formula, symmetry, case, functional, result
clean (110) surface of tungsten, -, "HfCl4 adsorbed on a full inhibitor layer of tris(dimethylamino)(methyl)silane (bound by SiMe(NMe2)3 → SiC5H15N2* + C2H6N*; 1.3 per nm²), less one molecule per cell,, 1.48 nm² surface unit cell", r²SCAN+rVV10, "shortest adsorbate–surface Cl–W distance (Cl of the adsorbate, W of the surface) 2.62 Å; shortest adsorbate–surface Hf–W distance (Hf of the adsorbate, W of the surface) 2.54 Å; z-position of the precursor Hf relative to the top heavy atom of the undisturbed layer -1.4 Å; net charge of the adsorbed molecule by Bader charge analysis -0.97 e"
Zr5CdPb3, P63/mcm, r2SCAN structure, GGA-PBEsol, ballistic conductance per unit area across the (0001) plane 0.495 ×10¹⁵ S/m²; ballistic conductance per unit area across the (101̄0) plane 0.205 ×10¹⁵ S/m²; ballistic conductance per unit area across the (112̄0) plane 0.208 ×10¹⁵ S/m²; ballistic conductance per unit area across the (101̄1) plane 0.424 ×10¹⁵ S/m²